SevenNet-0 (machine-learned potential) gives Bi<sub>2</sub>VSbO<sub>8</sub> in P-1, #2 (remark: doubtful: the cell and its end members may not have kept one structure) an energy of mixing ΔE<sub>mix</sub> (reference states: BiSbO<sub>4</sub> and BiVO<sub>4</sub>, both in space group C2/c) of -0.974 meV atom⁻¹.